Computed values

At the harmonic transition-state theory on r²SCAN+rVV10//rev-vdW-DF2 level, *HCN → *CN + *H over Ru(0001) (remark: the same calculation in rev-vdW-DF2 missed its lab check on barriers) shows a log10 of the rate constant of the forward reaction in s⁻¹ at 200 °C of 7.3, a log10 of the rate constant of the forward reaction in s⁻¹ at 300 °C of 8.5, a log10 of the rate constant of the forward reaction in s⁻¹ at 400 °C of 9.3, a 300 °C reverse rate constant per site at unit coverages, log10(k/s⁻¹) of 5.4 and a log10 of the probability of reaction per surface impingement from the gas at 300 °C of 0.0.
According to r²SCAN+rVV10, Ga adatom on free-standing monolayer GaTe has a stable defect charge q (EF = midgap) of 1 e.
At the RPBE//rev-vdW-DF2 level, loss of one H atom from adsorbed CH3CH2CH3 to the surface, forming CH3CHCH3* and H*, on Si-terminated TiSi2 (C54) (111) (remark: not checked against measurements) shows a ΔrE for separately adsorbed species of 0.50 eV.
According to r²SCAN+rVV10, tetragonal Hf0.5Zr0.5O2 (P42/nmc) whose cation sites are 3.12% La and 3.12% Sc and whose O sites are 1.56% vacant for charge compensation (stress-free, one quasi-random Hf15Zr15LaScO63 cell) (remark: the tetragonal cell is distorted, and is tetragonal only on average) has a volume per cation of 33.67 Å3.
At the ωB97M-V/SMD//B3LYP-D4 level, Si-Si bond scission by HF2⁻(aq) at the SiH2-SiH2 unit of cyclo-SiH2(SiH2)4 (a molecular model of a-Si) (3 further explicit waters, etchant at 1 mol/L, associative path) (remark: this method missed its lab check; no saddle was found, so a constrained structure stands in for it; in ωB97M-V/SMD it lies below a neighboring minimum, so is no barrier from that side) shows a free energy of the second transition state (Si–Si bond breaking) with respect to the isolated reactants at 25 °C of 77.7 kJ/mol.
According to LAK + defect scattering theory, a copper-on-tantalum substitution (Cu_Ta) in tantalum disilicide (TaSi2) [P6222, no. 180] (remark: not checked against measurements) has a Δρ0,avg/c in the dilute limit of 69.6 μΩ cm per at.%.
At the r²SCAN on r²SCAN+rVV10 geometries level, a Ru atom (in C7H9Ru; bonded to 5 C, and to 3 O of the surface) of the adsorbed product of the step O-H* + Ru(EtCp)2 → O-Ru(EtCp)* + EtCpH on α-Al2O3 (0001) (hydroxylated, bridging OH: 15.3 nm⁻²) (coverage 0.73 per nm²) (remark: the product may have lower forms) shows a net Bader charge of the ruthenium atom in the ground state of 0.89 e, a Bader atomic charge q(Ru) in the core-hole final state, hole charge counted of 0.71 e and a Bader electron gain ΔN of the adsorbate in response to core ionization (overestimates the transferred charge) of 0.36.
According to r2SCAN, a silicon-on-zirconium substitution adjacent to an oxygen interstitial (Si_Zr–O_i) in monoclinic zirconium oxide (in its lowest form at each charge) (remark: the supercell may bias an open shell's anisotropy; not checked against measurements) has a lowest principal elastic dipole moment at charge +1 and EF = Ev (positive sign: defect expands the lattice) of -8.7 eV, a P2 (principal elastic dipole components ordered P1 ≤ P2 ≤ P3, positive = expansive), q = +1, EF = E_VBM of -4.1 eV and a largest eigenvalue of the defect force-dipole tensor at charge +1, with the Fermi level at the valence band edge (positive when the defect expands the lattice) of 9.9 eV.
At the r²SCAN ΔSCF on HSE06 geometries level, an Al atom (bonded to 6 O at 1.84 to 2.02 Å; 1.2 Å into the amorphous Al2O3 from the interface) in a stack of all-amorphous Al2O3-on-In3GaZn2O8 stack (remark: atoms' shifts narrowly missed their lab check; one small model of the interface; the frozen core made Al's shifts 12% off in test molecules) shows an Al 2p core-electron binding energy shift (ΔCEBE), with the a-Al2O3 interior average set to zero of -0.33 eV.
At the r²SCAN+rVV10 level, benzaldehyde adsorbed on diamond(100)-(2×1), with one H on each dimer atom (coverage 0.99 per nm², intact) (remark: not checked against measurements) shows an electronic adsorption energy ΔE_ads, exothermic negative of -0.55 eV.
At the r²SCAN + T-matrix and Boltzmann transport level, a hafnium-on-silicon substitution (Hf_Si) in beta-silicon nitride (neutral, 1e20 defects/cm³) (remark: this method missed its lab check; this method makes the pure crystal's conductivity far too high) shows a mean inverse phonon lifetime at 2 THz from defect-induced force-constant changes alone of 1.2 ns⁻¹, a mean inverse phonon lifetime at 3 THz from defect-induced force-constant changes alone of 16 ns⁻¹, a mean inverse phonon lifetime at 4 THz from defect-induced force-constant changes alone of 29 ns⁻¹, a mean inverse phonon lifetime at 6 THz from defect-induced force-constant changes alone of 170 ns⁻¹, a mean inverse phonon lifetime at 8 THz from defect-induced force-constant changes alone of 140 ns⁻¹ and a mean inverse phonon lifetime at 12 THz from defect-induced force-constant changes alone of 97 ns⁻¹.
According to PBEsol, perovskite-phase SrHfO3 with 2 yttrium substituted for strontium and 1 strontium vacancy for every 8 formula units (lowest arrangement found, stress-free, space group Pm, pseudocubic axes a ≤ b ≤ c) (remark: the same calculation in PBEsol on the r2SCAN+rVV10 structure missed its lab check) has an ε∞,aa of 4.39, a high-frequency dielectric constant along b of 4.42 and a high-frequency relative permittivity parallel to the c axis of 4.50.